Q: What does r²SCAN give for a neutral Y vacancy (14-fold site) in Cu2AgY5 (I4/mcm) (calculated in a cell of 32 atoms)?
A: The average outward breathing displacement of the defect's nearest neighbours is -0.067 Å and the maximum change in position of a host atom is 0.254 Å.

Task: estimate the r²SCAN result for neutral antisite As on the Al sublattice (next to 2 As and 2 P) in Al3InP2As2 (P-4m2) (calculated in a cell of 32 atoms).
Answer: average outward breathing displacement of the defect's nearest neighbours 0.133 Å and maximum change in position of a host atom 0.140 Å

Q: What does r²SCAN give for a neutral Sc vacancy (next to 6 Ag, 2 Cu and 6 Sc) in CuAg5Sc6 (Immm) (calculated in a cell of 24 atoms)?
A: The average outward breathing displacement of the defect's nearest neighbours is 0.047 Å and the maximum change in position of a host atom is 0.917 Å.

Q: What does r²SCAN give for a neutral Tl vacancy in Tl2SeBr6 (I4/m) (calculated in a cell of 36 atoms)?
A: The average outward breathing displacement of the defect's nearest neighbours is 0.036 Å and the maximum change in position of a host atom is 0.117 Å.

Task: estimate the r²SCAN result for a neutral Pt vacancy in PtIrSc2 (Cmmm) (calculated in a cell of 32 atoms).
Answer: average outward breathing displacement of the defect's nearest neighbours -0.060 Å and maximum change in position of a host atom 0.060 Å

Q: What does HSE give for a neutral Hg vacancy (site 1 of 2) in HgMgSe2 (P1) (calculated in a cell of 32 atoms)?
A: The average outward breathing displacement of the defect's nearest neighbours is -0.442 Å and the maximum change in position of a host atom is 1.919 Å.

Task: estimate the r²SCAN result for a neutral Ti vacancy in HfTi3C2 (P-3m1) (36-atom cell).
Answer: average outward breathing displacement of the defect's nearest neighbours 0.132 Å and maximum change in position of a host atom 0.139 Å

Q: What does r²SCAN give for a neutral Hf vacancy (site 3 of 3) in Hf6C5 (R-3m) (calculated in a cell of 33 atoms)?
A: The average outward breathing displacement of the defect's nearest neighbours is 0.188 Å and the maximum change in position of a host atom is 0.262 Å.

Q: What does r²SCAN give for a neutral In vacancy in InNbHf (I4mm) (calculated in a cell of 27 atoms)?
A: The average outward breathing displacement of the defect's nearest neighbours is -0.053 Å and the maximum change in position of a host atom is 0.338 Å.

Q: What does r²SCAN give for a neutral B vacancy in PdYBC (P4/nmm) (calculated in a cell of 32 atoms)?
A: The average outward breathing displacement of the defect's nearest neighbours is 0.023 Å and the maximum change in position of a host atom is 0.073 Å.

Task: estimate the r²SCAN result for a neutral Na vacancy (site 1 of 2) in GaNa3I4 (I4/mmm) (calculated in a cell of 32 atoms).
Answer: average outward breathing displacement of the defect's nearest neighbours 0.079 Å and maximum change in position of a host atom 0.186 Å

Task: estimate the r²SCAN result for a neutral Zn vacancy in Ga2Zn3Se6 (R3) (calculated in a cell of 44 atoms).
Answer: average outward breathing displacement of the defect's nearest neighbours -0.381 Å and maximum change in position of a host atom 1.039 Å

Q: What does r²SCAN give for a neutral Ru vacancy (next to 6 La and 3 Mg) in RuLaMg (P31m) (calculated in a cell of 27 atoms)?
A: The average outward breathing displacement of the defect's nearest neighbours is 0.078 Å and the maximum change in position of a host atom is 0.397 Å.

Q: What does r²SCAN give for a neutral Ag vacancy in Cu2AgCl4 (P-42m) (calculated in a cell of 28 atoms)?
A: The average outward breathing displacement of the defect's nearest neighbours is -0.079 Å and the maximum change in position of a host atom is 0.098 Å.

Task: estimate the r²SCAN result for neutral antisite Sn on the Ca sublattice (next to 2 In, 3 Ir and 8 Sn) in Sn3InIr2Ca2 (Cm) (calculated in a cell of 32 atoms).
Answer: average outward breathing displacement of the defect's nearest neighbours -0.023 Å and maximum change in position of a host atom 0.369 Å

Q: What does r²SCAN give for neutral antisite Ti on the In sublattice in InTiHf2C (P4/mmm) (calculated in a cell of 30 atoms)?
A: The average outward breathing displacement of the defect's nearest neighbours is -0.055 Å and the maximum change in position of a host atom is 0.202 Å.

Q: What does r²SCAN give for a neutral Hf vacancy in HfSiC2 (P-4m2) (calculated in a cell of 32 atoms)?
A: The average outward breathing displacement of the defect's nearest neighbours is -0.394 Å and the maximum change in position of a host atom is 1.017 Å.

Q: What does r²SCAN give for a neutral Mg vacancy (next to 2 Ga and 10 Mg) in SnGaMg14 (P-6m2) (calculated in a cell of 32 atoms)?
A: The average outward breathing displacement of the defect's nearest neighbours is -0.057 Å and the maximum change in position of a host atom is 0.248 Å.

Q: What does r²SCAN give for a neutral P vacancy (site 2 of 3) in In2PAs (Pmm2) (calculated in a cell of 32 atoms)?
A: The average outward breathing displacement of the defect's nearest neighbours is -0.215 Å and the maximum change in position of a host atom is 0.440 Å.

Q: What does r²SCAN give for a neutral Zn vacancy in ZnMnLa2N (P4/mmm) (calculated in a cell of 30 atoms)?
A: The average outward breathing displacement of the defect's nearest neighbours is -0.013 Å and the maximum change in position of a host atom is 0.054 Å.

Task: estimate the r²SCAN result for a neutral Si vacancy (site 3 of 4) in NiPd3Si4 (Pm) (calculated in a cell of 32 atoms).
Answer: average outward breathing displacement of the defect's nearest neighbours -0.006 Å and maximum change in position of a host atom 0.134 Å

Task: estimate the r²SCAN result for neutral antisite Hf on the Pt sublattice in PtHfGe (Pnma) (calculated in a cell of 24 atoms).
Answer: average outward breathing displacement of the defect's nearest neighbours 0.022 Å and maximum change in position of a host atom 0.122 Å

Q: What does r²SCAN give for neutral antisite Br on the Cl sublattice in RbBrCl2 (R-3m) (calculated in a cell of 48 atoms)?
A: The average outward breathing displacement of the defect's nearest neighbours is 0.026 Å and the maximum change in position of a host atom is 0.106 Å.

Q: What does r²SCAN give for a neutral Ag vacancy (14-fold site) in Ag6BaP2 (P4/mmm) (calculated in a cell of 36 atoms)?
A: The average outward breathing displacement of the defect's nearest neighbours is -0.028 Å and the maximum change in position of a host atom is 0.104 Å.

Task: estimate the r²SCAN result for a neutral C vacancy (next to 5 Hf and 1 Zr) in ZrHfCN (P4mm) (calculated in a cell of 48 atoms).
Answer: average outward breathing displacement of the defect's nearest neighbours 0.066 Å and maximum change in position of a host atom 0.071 Å

Task: estimate the r²SCAN result for a neutral Mn-on-Sc antisite in Sc2MnTeO8 (Cmmm) (24-atom cell).
Answer: average outward breathing displacement of the defect's nearest neighbours -0.083 Å and maximum change in position of a host atom 0.130 Å

Task: estimate the r²SCAN result for neutral antisite Mg on the Pd sublattice (site 3 of 4) in InPd9Mg2 (P4/mmm) (calculated in a cell of 24 atoms).
Answer: average outward breathing displacement of the defect's nearest neighbours -0.022 Å and maximum change in position of a host atom 0.054 Å

Task: estimate the r²SCAN result for neutral antisite Ga on the As sublattice in Ga4N3As (Pm) (calculated in a cell of 32 atoms).
Answer: average outward breathing displacement of the defect's nearest neighbours -0.007 Å and maximum change in position of a host atom 0.328 Å

Task: estimate the r2SCAN+D3(BJ) result for a neutral Sb-on-S antisite (6-fold site) in InSbSTe2 (P1) (30-atom cell).
Answer: average outward breathing displacement of the defect's nearest neighbours 0.068 Å and maximum change in position of a host atom 0.178 Å

Q: What does r²SCAN give for neutral antisite Cu on the Pt sublattice in GaCuPt2 (P4/mmm) (calculated in a cell of 32 atoms)?
A: The average outward breathing displacement of the defect's nearest neighbours is -0.026 Å and the maximum change in position of a host atom is 0.070 Å.

Task: estimate the r2SCAN+D3(BJ) result for a neutral In vacancy (site 2 of 3) in Ga5In3TeSe7 (P3m1) (calculated in a cell of 48 atoms).
Answer: average outward breathing displacement of the defect's nearest neighbours -0.385 Å and maximum change in position of a host atom 1.746 Å

Q: What does rVV10 give for a neutral S vacancy (next to 3 Pb) in SnPbS2 (P3m1) (calculated in a cell of 36 atoms)?
A: The average outward breathing displacement of the defect's nearest neighbours is -0.134 Å and the maximum change in position of a host atom is 0.148 Å.